Computed values

formula & space group & theory & net magnetic moment μ [μB/atom] \\
\hline
Mg$_2$InSbN$_4$ & Pc & r2SCAN & 0.00 \\